DFT results

Formula & System & Functional & Remark & Result \\
\hline
amorphous In-Ga-Zn oxide (In:Ga:Zn = 3:1:1) & O atom (neighbours Ga at 1.94 Å (which has 5 O), Zn at 1.99 Å (4 O), Zn at 2.11 Å (5 O), In at 2.13 Å (4 O); 3.24 Å from the defect) at an O vacancy (charge +1; the missing O was bonded to 3 In; nearest metals In at 1.9 Å, In at 2.1 Å, In at 2.7 Å, Zn at 3.2 Å and In at 3.6 Å) & r2SCAN meta-GGA & not checked against measurements; a learned potential made the glass; this form is never the stable one in HSE06 & ¹⁷O isotropic hyperfine coupling constant -25.8 MHz; smallest-magnitude principal value of the ¹⁷O hyperfine tensor -11.5 MHz; principal ¹⁷O HFCC (middle in magnitude) -11.6 MHz; largest-magnitude ¹⁷O A-tensor principal component -54.4 MHz \\
r-TiO2 (rutile phase) & (110) film strained 25% of the way to the lattice of RhO2, space group Cmmm, the ideal rutile cell's axes a ≤ b, single domain at 0 K and fixed strain & DFT-LDA & the same calculation in r2SCAN+rVV10 missed its lab check; undoped rutile TiO2 comes out much too soft & cross-plane relative permittivity εr from the D–E chord between ±1 MV/cm 196; out-of-plane induced polarization at 1 MV/cm 17.25 μC/cm2; out-of-plane Wst at 1 MV/cm 7.36 J/cm³ \\
gas-phase dissociation Te2⁻ → Te⁻ + Te & parent molecule: ditellurium & ωB97M-V//ωB97X-D3(BJ) & not checked against measurements & E_diss at 0 K 2.48 eV \\
a-InGaO (In:Ga = 1:1) & O atom (neighbours Ga at 1.92 Å (which has 5 O), In at 2.15 Å (6 O), In at 2.22 Å (6 O), In at 2.28 Å (6 O)), defect-free, melt-quenched sample 1, broadened by 1 eV, energy scale aligned to the experimental peak of ZnO & r2SCAN with half a core hole & such values missed their lab check; a learned potential made the glass & X-ray absorption onset E_onset at the O K edge (0.25 Mb criterion) 531.62 eV; center of mass of the O K-edge XAS spectrum between 528 and 548 eV 538.82 eV; O K-edge XAS peak position (1st of 3 peaks) 533.4 eV; position of the 2nd of 3 oxygen K-edge absorption peaks 536.0 eV; position of the 3rd of 3 oxygen K-edge X-ray absorption peaks 539.5 eV \\